DFT results

We ran optB88-vdW//rev-vdW-DF2 on SiF2* dissociation to SiF* + F* at the (111) surface of platinum (remark: the same calculation in rev-vdW-DF2 missed its lab check; the top lies below the separated reactants or products) and found that its activation barrier from the adsorbed reactant is 1.69 eV and its energy of the transition state relative to the gas-phase reactant is -1.59 eV. We ran optB88-vdW//rev-vdW-DF2 on Ir(CH2CHCH2)* dissociation to Ir(CH2CHCH)* + H* at the (100) surface of iridium (remark: the same calculation in rev-vdW-DF2 missed its lab check) and found that its activation barrier from the adsorbed reactant is 0.39 eV. We ran RPBE//rev-vdW-DF2 on CH3CH(CH3)OH* → CH3CH(CH2)OH* + H* on Ru(0001) at a p-cymene precoverage of 0.6 nm⁻² (1.59 nm² cell, cymene: p-cymene) (remark: the reactant is unbound in this method, so this means little) and found that its activation barrier from the adsorbed reactant is 1.00 eV. When the reaction MeCpH* → (MeCp)* + H* on Al-terminated D023-ZrAl3(110) (MeCpH: 1-methylcyclopentadiene) is calculated with optB88-vdW//rev-vdW-DF2 (remark: the same calculation in rev-vdW-DF2 missed its lab check), the activation barrier from the adsorbed reactant is 0.97 eV and the energy of the transition state relative to the gas-phase reactant is -0.25 eV. When the reaction HfH(cyclo[CCHCHCHCH])Cp(NH)* → HfHCp(NH)* + cyclo[CCHCHCHCH]* on Hf/N-terminated HfN(100) is calculated with optB88-vdW//rev-vdW-DF2 (remark: the same calculation in rev-vdW-DF2 missed its lab check; only an estimate, as no saddle converged), the activation barrier from the adsorbed reactant is 1.38 eV. We ran RPBE//rev-vdW-DF2 on the loss of one H atom from adsorbed N2H4 to the Mo(321) surface, leaving NH2NH* and H*, at a C6H6 precoverage of 1.2 per nm² (1.67 nm² cell) and found that its activation barrier from the adsorbed reactant is 0.60 eV and its reverse activation barrier from the separately adsorbed products is 1.74 eV. We ran rev-vdW-DF2 on the splitting of surface-bound Nb(CH3)3Cl2 into adsorbed Nb(CH2)(CH3)2Cl2 and one hydrogen adatom on the silicon-terminated (10-12) face of NbSi2 precovered with 5.2 iodine atoms per square nanometer (1.53 nm² cell) (remark: this method missed its lab check on clean surfaces' barriers) and found that its activation barrier from the adsorbed reactant is 1.30 eV and its energy of the transition state relative to the gas-phase reactant is 0.65 eV. We ran rev-vdW-DF2 on the reaction Al(CH3CH(CH2)CH3)(dmap)* → Al(dmap)* + CH3CH(CH2)CH3* on Al/Cu-terminated θ-CuAl2(101) (dmap: 1-dimethylamino-2-propoxide) (remark: this method missed its lab check) and found that its activation barrier from the adsorbed reactant is 0.91 eV. We ran RPBE//rev-vdW-DF2 on the SiH2CH3–H bond-breaking step SiH3CH3* → SiH2CH3* + H* on Si-terminated t-MoSi2(112) with 2.4 (CH3)3CN nm⁻² preadsorbed (1.65 nm² cell) (remark: the reactant is unbound in this method, so this means little) and found that its activation barrier from the adsorbed reactant is 1.81 eV. When the dissociation of adsorbed SiBr2 into adsorbed SiBr and adsorbed Br on the Si-terminated (021) surface of ZrSi2 (c < a < b setting) is calculated with RPBE//rev-vdW-DF2, the activation barrier from the adsorbed reactant is 0.21 eV and the energy of the transition state relative to the gas-phase reactant is -1.44 eV. We ran RPBE//rev-vdW-DF2 on the reaction Ni(Cp)* → Ni* + (Cp)* on Al-terminated NiAl(100) (remark: a much lower path may exist; the saddle is mainly another motion than the bond's breaking) and found that its activation barrier from the adsorbed reactant is 1.13 eV. We ran rev-vdW-DF2 on cyclo[C(CH2CH3)(SiI)CHCHCHCH]* + * → cyclo[C(CH2CH3)(Si)CHCHCHCH]* + I* on CoSi2(110) (Co/Si-terminated) (remark: this method missed its lab check) and found that its activation barrier from the adsorbed reactant is 0.45 eV. We ran rev-vdW-DF2 on the reaction (Cp)* → cyclo[CCHCHCHCH]* + H* on Ni-terminated δ-Ni2Si(100) (axes b < a < c) precovered with 15.3 Si per nm² (1.05 nm² cell) (remark: this method missed its lab check on clean surfaces' barriers; the surface itself rearranges; the barrier may be too high, as the path starts above the reactants' lowest state) and found that its activation barrier from the adsorbed reactant is 1.48 eV. We ran r2SCAN+rVV10//rev-vdW-DF2 on the splitting of surface-bound SiH2Cl2 into adsorbed SiH2Cl and one chlorine adatom on the silicon-terminated (110) face of Mo3Si precovered with 7.4 bromine atoms per square nanometer (1.35 nm² cell) (remark: the same calculation in rev-vdW-DF2 missed its lab check on clean surfaces' barriers) and found that its activation barrier from the adsorbed reactant is 2.36 eV, its reverse activation barrier from the separately adsorbed products is 1.11 eV and its energy of the transition state relative to the gas-phase reactant is 2.02 eV. When the reaction Si3H8* → SiH3SiH2SiH2* + H* on Si-terminated MnP-type RhSi(011) (axes b < a < c) precovered with 4.4 CH2CHCH2 per nm² (1.58 nm² cell) is calculated with optB88-vdW//rev-vdW-DF2 (remark: the same calculation in rev-vdW-DF2 missed its lab check on clean surfaces' barriers; the layer rearranges into a higher form than its reference, and a lower one may exist), the activation barrier from the adsorbed reactant is 1.81 eV and the energy of the transition state relative to the gas-phase reactant is 1.20 eV. We ran rev-vdW-DF2 on the reaction Al(Me-amd)(CH3)* → Al(Me-amd)* + CH3* on Al-terminated Ni2Al3(10-11) (Me-amd: N,N'-dimethylacetamidinate) (remark: this method missed its lab check; the saddle has no imaginary mode on a rigid slab) and found that its activation barrier from the adsorbed reactant is 1.40 eV. When the loss of one H atom from adsorbed CH3OH to the Rh(211) surface, leaving CH2OH* and H*, at a CH2CHCH2 precoverage of 2.8 per nm² (1.07 nm² cell) is calculated with optB88-vdW//rev-vdW-DF2 (remark: the same calculation in rev-vdW-DF2 missed its lab check on clean surfaces' barriers), the activation barrier from the adsorbed reactant is 0.84 eV, the reverse activation barrier from the separately adsorbed products is 0.77 eV and the energy of the transition state less that on the clean surface, both relative to the gas is 0.43 eV. We ran RPBE//rev-vdW-DF2 on the step Al(N(CH3)2)L* → AlL* + N(CH3)2* (L = N,N'-dimethylacetamidinate) on Al/Ru-terminated RuAl(110) (Me-amd: N,N'-dimethylacetamidinate) and found that its activation barrier from the adsorbed reactant is 0.80 eV. We ran rev-vdW-DF2 on the splitting of surface-bound SiCl4 into adsorbed SiCl3 and one chlorine adatom on the silicon-terminated (10-12) face of TaSi2 precovered with 6.5 bromine atoms per square nanometer (1.53 nm² cell) (remark: this method missed its lab check on clean surfaces' barriers; the barrier may be too high, as the path starts above the reactants' lowest state; the layer rearranges into a higher form than its reference, and a lower one may exist; DFT didn't follow the whole path) and found that its activation barrier from the adsorbed reactant is 2.22 eV, its energy of the transition state relative to the gas-phase reactant is 1.87 eV and its energy of the transition state less that on the clean surface, both relative to the gas is 1.79 eV. We ran optB88-vdW//rev-vdW-DF2 on the reaction Ni(Me-amd)2* → Ni(CH3NC(CH3)NCH2)(Me-amd)* + H* on Ni/Si-terminated NiSi(111) precovered with 2.6 Si per nm² (1.54 nm² cell, Me-amd: N,N'-dimethylacetamidinate) (remark: the same calculation in rev-vdW-DF2 missed its lab check on clean surfaces' barriers; the surface itself rearranges; the saddle has no imaginary mode on a rigid slab; DFT didn't follow the whole path) and found that its activation barrier from the adsorbed reactant is 2.30 eV.